- the reaction CHCHNH* → CHCHN* + H* on Ni/Si-terminated NiSi(010) (axes b < a < c): optB88-vdW//rev-vdW-DF2 (remark: not checked against measurements) surface reaction energy ΔE, each adsorbate in its own cell 0.19 eV
- the reaction HCOOH* → CHOH* + O* on Mo(321) precovered with 2.7 CH2CHCH2 per nm², 1.11 nm² cell: rev-vdW-DF2 (remark: not checked against measurements) surface reaction energy ΔE, each adsorbate in its own cell -1.03 eV
- hydroxylated α-Al2O3 (0001) with a bridging OH density of 15.3 nm⁻², reaction O-H* + (O)2SiH(NMe2)* → (O)3SiH* + HNMe2 (later ligand exchange; following O-H* + SiH(NMe2)3 → O-SiH(NMe2)2* + HNMe2 and then O-H* + O-SiH(NMe2)2* → (O)2SiH(NMe2)* + HNMe2; the grafted Si is bonded to two O of the surface), 1.37 nm² cell: rev-vdW-DF2//r2SCAN+rVV10 (remark: not checked against measurements) E(separated products) − E(initial state) 0.44 eV
- the reaction Al(CH3O)I* → Al(CH3O)* + I* on Al-terminated D023-ZrAl3(110): optB88-vdW//rev-vdW-DF2 (remark: this method puts whole depositions too far uphill) surface reaction energy ΔE, each adsorbate in its own cell 0.38 eV
- Al(CH3)Cl2(ads) → AlCl2(ads) + CH3(ads) on Ni2Al3(10-11) with Al termination: r2SCAN+rVV10//rev-vdW-DF2 (remark: this method puts whole depositions too far uphill) surface reaction energy ΔE, each adsorbate in its own cell 0.42 eV
- the reaction Al(CH3)(Cp)* → Al(Cp)* + CH3* on Al-terminated NiAl(100): RPBE//rev-vdW-DF2 (remark: this method puts whole depositions too far uphill; an adsorbate's ring lies on the surface, and has nearly left its metal) surface reaction energy ΔE, each adsorbate in its own cell -0.24 eV
- Ta(CH3)3(NH2)Cl2* dissociation into Ta(CH3)2(NH2)Cl2* + CH3* on the nitrogen-terminated (10-11) surface of ε-TaN: rev-vdW-DF2 (remark: this method puts whole depositions too far uphill; a bond is so stretched that an adsorbate may be little more than its pieces; a pose with a barely broken bond is lower) surface reaction energy ΔE, each adsorbate in its own cell -2.18 eV
- germanium (100)-(2×1) with a single iodine on each dimer atom, etch step (*Ge)2(*GeI)GeI + Br(g) → (*Ge)2GeIBr + *GeI• (Br• breaking the Ge-Ge dimer bond), 1.28 nm² cell: RPBE//r2SCAN+rVV10 (remark: not checked against measurements; its electronic state is in doubt; other bonds change too; without the halogen atom's spin-orbit coupling) lowest reaction energy found among the sites, separated reactants to product -0.44 eV
- adsorbed CCCC(CF2)O → adsorbed CCCC(CF)O + adsorbed F on θ-CuAl2(101) with Al/Cu termination: optB88-vdW//rev-vdW-DF2 (remark: not checked against measurements; the surface itself rearranges) surface reaction energy ΔE, each adsorbate in its own cell -1.78 eV
- Ir(111) with 8.8 O per nm² on its terrace, etch step *IrO2 + *O → IrO3(g) (the Ir is an adatom, and takes O from the terrace), 1.02 nm² cell: rev-vdW-DF2//r2SCAN+rVV10 (remark: not checked against measurements; its electronic state is in doubt) reaction energy to the adsorbed products, before desorption -0.24 eV, reaction energy with the product kept adsorbed in its lowest-energy geometry found -0.57 eV
- the reaction CH3OH* → CH2OH* + H* on Ru(0001) precovered with 1.3 cod per nm², 1.59 nm² cell, cod: 1,5-cyclooctadiene: rev-vdW-DF2 (remark: not checked against measurements) surface reaction energy ΔE, each adsorbate in its own cell -0.28 eV
- reaction Al(Me-amd)I2* → AlI2* + Me-amd* on Al/Cu-terminated η2-CuAl(001) (axes b < c < a), Me-amd: N,N'-dimethylacetamidinate: r2SCAN+rVV10//rev-vdW-DF2 (remark: this method puts whole depositions too far uphill) surface reaction energy ΔE, each adsorbate in its own cell 0.22 eV
- a-Si2N2O with coverages of 1.7 nm⁻² for NH2, 3.4 nm⁻² for OH and 3.4 nm⁻² for NH, etch step (*NH)2(*O)Si(OH) + H2O(g) + H2O(g) → (*NH)(*O)Si(OH)2 + *NH2 + H2O(g) (H2O breaking the Si-N back bond, with a second H2O as the proton's relay), at the Si that starts bonded to O at 1.62, O at 1.66, N at 1.70 and N at 1.73 Å, whose 1.73 Å bond breaks, 1.18 nm² cell: r2SCAN+rVV10 (remark: not checked against measurements; its edge-sharing tetrahedra may be unusually reactive; one patch of a glass that a learned potential made; one site of one small amorphous model; the surface is metastable, as it has a lower form) reaction energy from separated reactants to separated products -0.96 eV, E(adsorbed products) − E(separated reactants) -1.61 eV, desorption energy E_des of the volatile product 0.66 eV
- SiH3CH3* → CH3* + SiH3* on Cl-precovered, Si-terminated Mo3Si(110) (8.9 Cl/nm²), 1.35 nm² cell: r2SCAN+rVV10//rev-vdW-DF2 (remark: not checked against measurements; the layer rearranges into a higher form than its reference, and a lower one may exist) surface reaction energy ΔE, each adsorbate in its own cell 1.64 eV
- the reaction CH2OH* → CHOH* + H* on Si/Ti-terminated C54-TiSi2(131) (axes a < b < c): RPBE//rev-vdW-DF2 (remark: not checked against measurements) surface reaction energy ΔE, each adsorbate in its own cell 0.45 eV
- elementary step Hf(NH2)F4* → HfF4* + NH2* on HfN(100) with mixed Hf/N termination: optB88-vdW//rev-vdW-DF2 (remark: this method puts whole depositions too far uphill) surface reaction energy ΔE, each adsorbate in its own cell 1.01 eV
- reaction Al(CH3)3I* + Cu* → Al(CH3)2I* + Cu(CH3)* on Cu(111): r2SCAN+rVV10//rev-vdW-DF2 (remark: this method puts whole depositions too far uphill; an adsorbate has partly split) surface reaction energy ΔE, each adsorbate in its own cell -0.60 eV
- otherwise bare InSb(110), reaction C2H5* → H* + C2H4(g) (β-hydride elimination; the group's β H atom goes to a surface Sb atom that is three or more bonds from its site) at two bonded surface atoms (In-C2H5 and bare Sb), 1.80 nm² cell: HSE06-D3(BJ)//r2SCAN+rVV10 (remark: not checked against measurements; its electronic state is in doubt; the initial surface has a lower form) ΔE to the non-interacting products (reaction energy) 1.55 eV, overall reaction energy to separated products, best site found 1.19 eV, reaction energy to the adsorbed products, before desorption 1.31 eV
- the reaction IrCl(CO)* → IrCl* + CO* on Al/Ir-terminated IrAl(110) precovered with 4.9 I per nm², 1.02 nm² cell: RPBE//rev-vdW-DF2 (remark: this method puts whole depositions too far uphill) surface reaction energy ΔE, each adsorbate in its own cell -0.16 eV
- GeSe with an amorphous structure, reaction Ge-Se + CH3OH → Ge-OCH3 + H-Se of one molecule with one Ge-Se bond, at one 2.42 Å bond picked as typical, with the attacked Ge bonded to 3 Se and 1 Ge, and the leaving Se to 2 Ge at an angle of 93° to the bond: r2SCAN+rVV10 (remark: this method missed its lab check on reaction energies; a learned potential made the glass; other bonds change too) reaction energy relative to the gas-phase molecule and the pristine glass (negative = exothermic) 1.70 eV
- the reaction RhO(CH2CHCH2)* → Rh(CH2CHCH2)* + O* on Rh(100): RPBE//rev-vdW-DF2 (remark: this method puts whole depositions too far uphill) surface reaction energy ΔE, each adsorbate in its own cell -0.18 eV
- Al(acac)(CH3)2* → Al(acac)(CH3)* + CH3* step on nickel (111), acac: acetylacetonate: r2SCAN+rVV10//rev-vdW-DF2 (remark: this method puts whole depositions too far uphill; a pose with a barely broken bond is lower) surface reaction energy ΔE, each adsorbate in its own cell -0.53 eV
- reaction Ti(CH3CH(CH3)O)4* → TiO(CH3CH(CH3)O)3* + CH3CHCH3* on N/Ti-terminated TiN(100): optB88-vdW//rev-vdW-DF2 (remark: this method puts whole depositions too far uphill) surface reaction energy ΔE, each adsorbate in its own cell -0.32 eV
- elementary step cyclo[C(CH3)(SiI3)CHCHCHCH]* → (MeCp)* + SiI3* on Si-terminated (210) HfSi in the b < c < a axis convention: RPBE//rev-vdW-DF2 (remark: not checked against measurements; an adsorbate has partly split) surface reaction energy ΔE, each adsorbate in its own cell -2.12 eV
- Si(111):H (1 H per top Si), etch step (*Si)3SiCl + HF(g) → (*Si)2SiClF + *SiH (HF breaking the Si-Si back bond), 1.15 nm² cell: HSE06-D3(BJ)//r2SCAN+rVV10 (remark: not checked against measurements; other bonds change too) reaction energy from separated reactants to product -0.06 eV
- Nb2O5 with an amorphous structure, reaction Nb-O + H2S → Nb-SH + H-O of one molecule with one Nb-O bond, mean over 3 typical bonds: PBE0-D3(BJ) on r2SCAN+rVV10 geometries (remark: the same calculation in r2SCAN+rVV10 missed its lab check on reaction energies; a learned potential made the glass; the search is unsure in glasses with a metal; many such bonds gave no path; at some sites the attacked bond doesn't fully break) reaction energy relative to the gas-phase molecule and the pristine glass (negative = exothermic) 0.60 eV
- formation of SiHCl2* and Cl* from SiHCl3* on the Co/Si-terminated CoSi(100) slab with CH2CHCH2 preadsorbed at a surface density of 3.4 nm⁻², 1.17 nm² cell: r2SCAN+rVV10//rev-vdW-DF2 (remark: not checked against measurements; the layer rearranges into a higher form than its reference, and a lower one may exist; the slab's lower magnetic state isn't used) surface reaction energy ΔE, each adsorbate in its own cell -0.45 eV
- silanol-terminated SiO2(101) in the α-cristobalite structure, α_OH = 4.9 OH/nm² (single silanols only), reaction O-SiMe3* + Zr(NMe2)4 → O-Zr(NMe2)3* + SiMe3(NMe2) (inhibitor's displacement; following O-H* + SiMe3(NMe2) → O-SiMe3* + HNMe2; the grafted Si is bonded to one O of the surface), 1.63 nm² cell: RPBE//r2SCAN+rVV10 (remark: not checked against measurements; other bonds change too) reaction energy from separated reactants to separated products -0.87 eV, reaction energy to the adsorbed product state, referenced to the separated reactants, before desorption 1.06 eV
- PH3(ads) → PH2(ads) + H(ads) on hexagonal MoSi2(10-11) (Si termination): optB88-vdW//rev-vdW-DF2 (remark: not checked against measurements; the surface itself rearranges) surface reaction energy ΔE, each adsorbate in its own cell -0.92 eV
- otherwise H-covered 3C-SiC(001)-2×1, reaction SiH2(g) → SiH2* (addition to dangling bonds; one Si atom bonds to the bare site) at a bare Si atom, a neighbouring Si bears H, 1.52 nm² cell: r2SCAN+rVV10 (remark: not checked against measurements; a structure isn't fully relaxed) reaction energy relative to the separated reactants -2.71 eV
- CHCHC(ads) → CHC(ads) + CH(ads) on Mo5Si3(110) with Si termination: r2SCAN+rVV10//rev-vdW-DF2 (remark: not checked against measurements) surface reaction energy ΔE, each adsorbate in its own cell 0.10 eV
- CCHCHCHCHC* → CCHCHCHCC* + H* on Pt(111): rev-vdW-DF2 (remark: not checked against measurements) surface reaction energy ΔE, each adsorbate in its own cell 0.34 eV